First-principles data

compound  symmetry  system  functional  result
La₂Co₃Ge  #166  in the La₂Rh₃Ge lattice  DFT-r2SCAN  electronic DOS in a window of about ±0.2 eV centered on the Fermi energy 0.797 states/eV per atom
D022 VNi₃  #139  +1.6% [001] uniaxial strain  DFT-r2SCAN  electronic DOS in a window of about ±0.2 eV centered on the Fermi energy 0.642 states/eV per atom; mean Fermi velocity ⟨vF⟩ 2.889 10⁵ m/s; ΔE vs. the undeformed cell 1.953 meV atom⁻¹; uniaxial stress (+ tensile, − compressive) 3.407 GPa
V₂Rh  #227  in the Fe₂Rh lattice  DFT-PBEsol  electronic DOS in a window of about ±0.2 eV centered on the Fermi energy 0.445 states/eV per atom
NdCuSi  #194  -  DFT-PBEsol  electronic DOS in a window of about ±0.2 eV centered on the Fermi energy 3.114 states/eV per atom; degree of spin polarisation around EF 88.24 %; maximum site-projected spin moment 2.987 Bohr magnetons
1T-SiTe₂  #164  -1% [112̄0] uniaxial strain  rVV10  electronic DOS in a window of about ±0.2 eV centered on the Fermi energy 0.521 states/eV per atom; mean Fermi velocity ⟨vF⟩ 5.051 10⁵ m/s; ΔE vs. the undeformed cell 0.337 meV atom⁻¹; uniaxial stress (+ tensile, − compressive) -0.457 GPa
Ag8In  I4/mmm  -  mBEEF  electronic DOS in a window of about ±0.2 eV centered on the Fermi energy 0.273 states/eV per atom
ZnVF₆  #149  in the ZnNbF₆ lattice  DFT-PBEsol  electronic DOS in a window of about ±0.2 eV centered on the Fermi energy 0.970 states/eV per atom; degree of spin polarisation around EF 100 %; maximum site-projected spin moment 0.843 Bohr magnetons
Zr₂Se  #164  -  HSE12s  electronic DOS in a window of about ±0.2 eV centered on the Fermi energy 0.276 states/eV per atom; mean Fermi velocity ⟨vF⟩ 3.980 10⁵ m/s